| Formula | Symmetry | Case | Functional | Remark | Ionization potential [eV] |
|---|---|---|---|---|---|
| orthorhombic BaY₂CoO₅(1 0 0) slab | Pnma | terminated by 2 O over Y, from the bulk band edges | r2SCAN+U | - | 4.11 |
| rock-salt CaS(2 1 0) slab | Fm3̄m | terminated by CaS over CaS, from the bulk band edges | HSE | - | 5.47 |
| triclinic AgBiFe₂O₆(O₂) | P1 | (1 1 1) face, terminated by O over half a layer of O and FeO, from the bulk band edges | HSE | - | 6.17 |
| cubic ScRhZn₄(1 1 0) slab | F4̄3m | terminated by half a layer of Zn over ScRhZn₂, from the bulk band edges | r²SCAN | - | 3.91 |
| orthorhombic Cd₂ZnSe₂S(3 1 0) slab | Cmc2₁ | terminated by CdSe over CdZnSeS, from the bulk band edges | r2SCAN+rVV10 | - | 6.10 |
| monoclinic Hf₃N₄(0 0 1) slab | C2/m | terminated by N over Hf, from the bulk band edges | HSE | - | 5.77 |
| triclinic BaAg₂GeSeS₃(1 1̄ 1) slab | P1 | terminated by SeS over BaAg₂Ge, from the bulk band edges | HSE | - | 5.12 |
| orthorhombic Y₂WO₆(0 1 0) slab | P2₁2₁2₁ | terminated by Y over O, from the bulk band edges | HSE | - | 7.99 |
| Cu2InAlS4 | I-42m | (100) surface, ending in 2 S over Cu2InAl, from the bulk band edges | r²SCAN | - | 4.69 |
| chalcopyrite Ga₂AsP(0 0 1) slab | - | terminated by half a layer of Ga over AsP, from the bulk band edges | r²SCAN | - | 4.92 |
| orthorhombic Rb₂AgCl₃(1 0 0) slab | Pnma | terminated by Rb over Cl (out of AgCl), Rb, Cl, Ag (out of AgCl) and Cl, from the bulk band edges | HSE | - | 5.09 |
| cubic Mg₃NiO₄(1 0 0) slab | Pm3̄m | terminated by Mg₂O₂ over MgNiO₂, from the bulk band edges | r2SCAN+U | - | 5.08 |
| monoclinic FeAsS(1 0 0) slab | P2₁/c | terminated by As over Fe, from the bulk band edges | r²SCAN | - | 5.17 |
| tetragonal Be₂SeS(1 0 3) slab | I4̄2d | terminated by half a layer of Be over S, from the bulk band edges | HSE | - | 6.88 |
| NaFeF3 | Cmcm | (001) surface, ending in F over Fe, from the bulk band edges | HSE | - | 5.78 |
| orthorhombic Rb₂UF₆(0 2 1) slab | Cmcm | terminated by F over Rb and 2 F, from the bulk band edges | HSE | - | 5.28 |
| CuFeS2 | I-42d | (110) surface, ending in CuFeS2 over CuFeS2, from the bulk band edges | HSE | - | 6.69 |
| tetragonal KNaGdNbO₅(1 0 1) slab | P4/nmm | terminated by half a layer of Na over 2 O, from the bulk band edges | HSE | - | 4.96 |
| triclinic KTiCl₃(0 1 1̄) slab | P1 | terminated by K₃Cl₃ over Cl, from the bulk band edges | r2SCAN+U+rVV10 | - | 3.75 |
| monoclinic Ba₂NdBiO₆(1 1 1̄) slab | C2/m | terminated by O over NdBiO₂, from the bulk band edges | HSE | 4f levels left out | 5.95 |
| double perovskite Ba₂InTaO₆(1 1 1) slab | - | terminated by half a layer of In over BaO₃, from the bulk band edges | HSE | - | 5.00 |
| Tl3AsO4 | P63 | (11-20) surface, ending in Tl over TlO, from the bulk band edges | HSE | - | 5.80 |
| monoclinic Pb₂Ti₃O₈(1 0 0) slab | C2/m | terminated by Pb over O, from the bulk band edges | r2SCAN+rVV10 | - | 4.63 |
| LiAsO3 | C2/c | (110) surface, ending in O over Li, from the bulk band edges | r²SCAN | - | 8.55 |
| CaMgGe2O6 | C2/c | (110) surface, ending in O over Mg, from the bulk band edges | r²SCAN | - | 7.65 |
| monoclinic LiSr₂ReN₄(0 0 1) slab | P2₁/m | terminated by Sr over N, from the bulk band edges | HSE | - | 3.59 |
| triclinic Ge₄Se₃S(1 1̄ 2) slab | P1̄ | terminated by SeS over 2 Se and 4 Ge, from the bulk band edges | HSE | - | 5.46 |
| Ag2Te4O11 | P-1 | (010) surface, ending in half a plane of O over half a plane of O and O, from the bulk band edges | HSE | - | 8.14 |
| monoclinic Sc₂Si₉B₃₆C(2 0 1̄) slab | Cm | terminated by half a layer of Sc over Si, from the bulk band edges | r²SCAN | - | 5.12 |
| monoclinic C₆H₁₅NO₈(1 0 0) slab | P2₁ | terminated by H (out of HO) over H, O (out of HO) and H, from the bulk band edges | r2SCAN+rVV10 | - | 6.61 |
| orthorhombic Rb₂Se₅(0 0 1) slab | P2₁2₁2₁ | terminated by Rb over Se, from the bulk band edges | HSE | - | 4.11 |
| hexagonal CsNiI₃(112̄0) slab | P6₃/mmc | terminated by I over CsNiI, from the bulk band edges | r2SCAN+U+rVV10 | - | 5.91 |